{"formula": "La₂SiN₃", "sg": "Cmce", "xc": "r²SCAN", "formation enthalpy [eV atom⁻¹]": -1.5}
{"formula": "MgAu intermetallic", "sg": "R3m", "case": "ISPIN = 1", "xc": "r²SCAN", "formation enthalpy [eV atom⁻¹]": -0.6}
{"formula": "strontium bismuth oxide Sr₄Bi₂O", "sg": "I4mm", "xc": "HSE", "calculated direct band gap [eV]": 1.60}
{"formula": "LiNi₃Ga₄ intermetallic", "sg": "R3̄m", "case": "(011̄8) face, ISPIN = 1", "xc": "r²SCAN", "surface energy σ [J/m²]": 1.0}
{"formula": "barium lanthanum ruthenium oxide Ba₂LaRuO₆", "sg": "C2/m", "xc": "r²SCAN", "formation enthalpy [eV atom⁻¹]": -2.7}
{"formula": "LiAg₅Cd₄ intermetallic", "sg": "P1̄", "case": "(001) face", "xc": "r²SCAN", "workfunction [eV]": 4.0}
{"formula": "bismuth indium telluride BiInTe₂", "sg": "R3̄m", "xc": "HSE06 with spin-orbit coupling", "bandgap calculated using HSE06 with SOC [eV]": 0.13, "E_inv (HSE06, negative for inverted bands) [eV]": 0.58}
{"formula": "Zr₆Ni₇Al₁₆ intermetallic", "sg": "Fm3̄m", "xc": "r²SCAN", "atomic hydrogen adsorption energy minus CO adsorption energy from the r²SCAN meta-GGA [eV]": 1.77}
{"formula": "Y₄Zn₃In intermetallic", "sg": "R3̄m", "xc": "r²SCAN", "modulus of rigidity [GPa]": 37, "Young's modulus [GPa]": 92}
{"formula": "orthorhombic LaInO3", "sg": "Pnma", "xc": "r2SCAN+rVV10", "Wulff shape elongation": 1.03, "ECS flatness": 1.01, "Wulff-averaged surface energy [J/m²]": 1.404, "energy of formation of a 5 nm nanocrystal [eV atom⁻¹]": -2.706, "Wadell sphericity of the Wulff polyhedron": 0.93}
{"formula": "NaAsS2", "sg": "R-3", "case": "neutral S vacancy, S-rich", "xc": "r²SCAN", "energy of formation [eV]": 1.6}
{"formula": "NbHTe2", "sg": "P63/mmc", "xc": "r2SCAN+rVV10", "volume per atom [Å³ per atom]": 21}
{"formula": "zirconium gold phosphide Zr₂₆AuP₂₇", "sg": "Fm3̄m", "xc": "r²SCAN", "calculated energy gap [eV]": 0.0}
{"formula": "TmCuPb", "sg": "P63mc", "xc": "r²SCAN", "density ρ [g/cm^3]": 11.29, "E_compound − E_competing phases [meV per atom]": 30, "N(EF) [per eV per atom]": 0.12}
{"formula": "zirconium tantalum nitride ZrTaN", "sg": "P4/nmm", "xc": "r2SCAN+rVV10", "density ρ [g/cm^3]": 11.02, "E_compound − E_competing phases [meV per atom]": 36, "cohesive energy [eV atom⁻¹]": 7.66, "N(EF) [per eV per atom]": 0.47}
{"formula": "double perovskite WCrCa₂O₆", "xc": "r2SCAN+U", "density ρ [g/cm^3]": 6.02, "E_compound − E_competing phases [meV per atom]": 24}